DFT results

Compound & Space group & System & Functional & net spin moment [μ_B/atom] \\
\hline
double perovskite LiLa2RuO6 & - & - & optB88-vdW & 0.3 \\
Co-Au-In-Sn compound Co2Au10InSn3 & Cm & opposite spins on successive (110) layers & DFT-PBEsol & 0.0 \\